A neutral hydrogen interstitial defect (H$_{i}$) in Ir$_2$Ga [P2/m, #10] (gallium-rich, 24 atoms/cell) was studied in DFT-r2SCAN, where its defect formation energy equals 0.67 eV.
Within PET-MAD-S 1.6 (machine-learned potential), a neutral aluminum vacancy (V$_{Al}$) in Hf$_4$AlC$_2$Se [P$\bar{6}$m2, #187] (vs. pure elements, 32 atoms/cell) is found to have a defect formation energy of 2.68 eV.
A neutral tungsten vacancy (V$_{W}$) (14-fold site) in W$_8$Cr [I4/mmm, #139] (tungsten-rich, 27 atoms/cell) was studied in r2SCAN+rVV10 (remark: doubtful), where its defect formation energy equals 3.91 eV.
A neutral copper-on-gallium antisite (Cu$_{Ga}$) in LaCu$_3$Ga$_4$ [P4/mmm, #123] (vs. pure elements, 32 atoms/cell) was studied in SevenNet-l3i5 (machine-learned potential), where its defect formation energy equals 0.79 eV.
A neutral germanium-on-nickel antisite (Ge$_{Ni}$) (11-fold site) in HfNi$_3$Ge$_2$ [P6$_3$/mmc, #194] (vs. pure elements, 36 atoms/cell) was studied in PET-OMat-S (machine-learned potential), where its defect formation energy equals 1.73 eV.
A neutral oxygen interstitial defect (O$_{i}$) in CdZnS$_2$ [P$\bar{4}$m2, #115] (vs. pure elements, 32 atoms/cell) was studied in DFT-PBEsol, where its defect formation energy equals 0.13 eV.
Within r2SCAN+D3(BJ), a neutral Sc vacancy (site 1 of 3) in LaSc3O6 [R3] (40-atom cell, from the pure elements) (remark: doubtful: it includes the strain energy of another functional's geometry) is found to have a defect formation energy of 14.17 eV.
Within DFT-PBEsol, a neutral W vacancy in WCl4 [C2/m] (40-atom cell, Cl-rich) (remark: doubtful: it includes the strain energy of another functional's geometry) is found to have a defect formation energy of -0.78 eV.
A neutral silicon vacancy (V$_{Si}$) (site 1 of 2) in RuNi$_3$Si$_8$ [Fmmm, #69] (vs. pure elements, 24 atoms/cell) was studied in optB88-vdW (remark: doubtful: it includes the strain energy of another functional's geometry), where its defect formation energy equals 1.23 eV.
Within DFT-PBEsol, a neutral oxygen vacancy (V$_{O}$) in pyrolusite (manganese(IV) oxide) (manganese-rich, 24 atoms/cell) is found to have a defect formation energy of 0.42 eV.
A neutral lanthanum-on-strontium antisite (La$_{Sr}$) in SrLaAsS [R3m, #160] (vs. pure elements, 28 atoms/cell) was studied in DFT-PBEsol, where its defect formation energy equals -0.51 eV.
Within r2SCAN+rVV10, a neutral palladium-on-nickel antisite (Pd$_{Ni}$) (next to 10 Ni and 2 Pt) in PtPdNi$_3$ [C2/m, #12] (vs. pure elements, 30 atoms/cell) (remark: doubtful: it includes the strain energy of another functional's geometry) is found to have a defect formation energy of 0.08 eV.